{"formula": "SnPS3", "sg": "#148", "case": "2D sheet, 3 monolayers", "xc": "HSEsol", "electron affinity (EA) [eV]": 4.02}
{"formula": "rutile magnesium fluoride", "case": "(110) surface plane, slab thickness = 9.8 Å", "xc": "HISS", "electron affinity (EA) [eV]": 2.00}
{"formula": "silver aluminate", "sg": "#122", "case": "(110) surface plane, slab thickness = 5.2 Å", "xc": "hybrid DFT (HSE06)", "electron affinity (EA) [eV]": 3.70}
{"formula": "Ta2W2MoS10", "sg": "#8", "case": "2D sheet, 1-layer slab", "xc": "N12", "electron affinity (EA) [eV]": 5.45}
{"formula": "PbTi2O5", "sg": "#59", "case": "(100) surface plane, slab thickness = 5.6 Å", "xc": "DFT (PBEsol)", "electron affinity (EA) [eV]": 2.75}
{"formula": "ordered Sc0.5Ga0.25Al0.25N", "sg": "#12", "case": "(010) surface plane, slab thickness = 6.1 Å", "xc": "HISS", "electron affinity (EA) [eV]": 1.88}
{"formula": "ZrSnSe4", "sg": "#11", "case": "2D sheet, 2 monolayers", "xc": "r2SCAN+D3(BJ)", "electron affinity (EA) [eV]": 5.27}
{"formula": "SnPtO4", "sg": "#12", "case": "2D sheet, 3 monolayers", "xc": "OFR2", "electron affinity (EA) [eV]": 4.97}
{"formula": "Ba4Bi2S", "sg": "#12", "case": "(110) surface plane, slab thickness = 8.9 Å", "xc": "hybrid DFT (HSE06)", "electron affinity (EA) [eV]": 2.00}
{"formula": "Ba2AuP", "sg": "#160", "case": "(11-20) surface plane, slab thickness = 9.1 Å", "xc": "DFT (PBEsol)", "electron affinity (EA) [eV]": 2.13}
{"formula": "corundum-type In2O3", "sg": "R-3c", "case": "(0001) surface, 7.3 Å film", "xc": "LAK", "electron affinity (EA) [eV]": 4.37, "experiment": "In2O3 (Ia-3): electron affinity 4.5 eV"}
{"formula": "Pb3SeTe2", "sg": "#129", "case": "(001) surface plane, slab thickness = 18.8 Å", "xc": "DFT (r2SCAN)", "electron affinity (EA) [eV]": 3.66}
{"formula": "Cs2K2HgSb2", "sg": "#166", "case": "(11-20) surface plane, slab thickness = 12.2 Å", "xc": "DFT (PBEsol)", "electron affinity (EA) [eV]": 2.11}
{"formula": "BiTeS", "sg": "#12", "case": "(001) surface plane, slab thickness = 22.5 Å", "xc": "DFT (PBEsol)", "electron affinity (EA) [eV]": 4.36}
{"formula": "orthorhombic silicon diphosphide", "sg": "#62", "case": "2D sheet, 3 monolayers", "xc": "rVV10", "electron affinity (EA) [eV]": 4.36}
{"formula": "YSeO3F", "sg": "P21/m", "case": "(010) surface, 3.5 Å film", "xc": "rev-vdW-DF2", "electron affinity (EA) [eV]": 2.96}
{"formula": "CaMgS2", "sg": "#63", "case": "(001) surface plane, slab thickness = 13.7 Å", "xc": "HISS", "electron affinity (EA) [eV]": 1.46}
{"formula": "ordered Mg0.2Cd0.4Hg0.4S", "sg": "#119", "case": "(100) surface plane, slab thickness = 4.1 Å", "xc": "DFT (r2SCAN)", "electron affinity (EA) [eV]": 3.96}
{"formula": "Ca2MgS3", "sg": "#71", "case": "(010) surface plane, slab thickness = 13.8 Å", "xc": "DFT (r2SCAN)", "electron affinity (EA) [eV]": 2.00}
{"formula": "copper(III) oxide", "sg": "#43", "case": "(110) surface plane, slab thickness = 11.2 Å", "xc": "mBEEF", "electron affinity (EA) [eV]": 7.37}
{"formula": "ordered CdS0.75Te0.25", "sg": "#160", "case": "(11-20) surface plane, slab thickness = 8.5 Å", "xc": "BLYP+D3", "electron affinity (EA) [eV]": 3.63}
{"formula": "ZrBrCl", "sg": "#160", "case": "2D sheet, 3 monolayers", "xc": "r2SCAN+D3(BJ)", "remark": "doubtful", "electron affinity (EA) [eV]": 3.78}
{"formula": "Sr2TeBr2", "sg": "#166", "case": "2D sheet, 2 monolayers", "xc": "DFT (r2SCAN)", "electron affinity (EA) [eV]": 2.79}
{"formula": "In4AlP4Sb", "sg": "I-4m2", "case": "(100) surface, 8.4 Å film", "xc": "hybrid DFT (HSE06)", "electron affinity (EA) [eV]": 3.80}
{"formula": "MgY2GeO6", "sg": "R-3", "case": "(11-20) surface, 5.4 Å film", "xc": "DFT (PBEsol)", "electron affinity (EA) [eV]": 3.09}
{"formula": "KAuCl2", "sg": "#12", "case": "(100) surface plane, slab thickness = 8.1 Å", "xc": "DFT (PBEsol)", "electron affinity (EA) [eV]": 2.68}
{"formula": "Rb2AuCuTe2", "case": "thin (100)-oriented layer, roughly 8 angstroms thick, using the ordered phase's crystallographic axes", "xc": "HISS", "electron affinity (EA) [eV]": 1.98}
{"formula": "magnesium sesquicarbide", "sg": "#58", "case": "(100) surface plane, slab thickness = 13.2 Å", "xc": "HSE12s", "electron affinity (EA) [eV]": 3.27}
{"formula": "Rb2TeBr6", "sg": "I4/m", "case": "(101) surface, 6.2 Å film", "xc": "HSEsol", "electron affinity (EA) [eV]": 3.59}
{"formula": "LaYO4", "sg": "#8", "case": "(010) surface plane, slab thickness = 7.9 Å", "xc": "EV93", "electron affinity (EA) [eV]": 1.35}
{"formula": "Rb2CaSn2Se4", "sg": "#12", "case": "(010) surface plane, slab thickness = 8.3 Å", "xc": "BLYP", "electron affinity (EA) [eV]": 2.50}
{"formula": "BeZnS2", "sg": "#33", "case": "(100) surface plane, slab thickness = 9.3 Å", "xc": "HISS", "electron affinity (EA) [eV]": 2.41}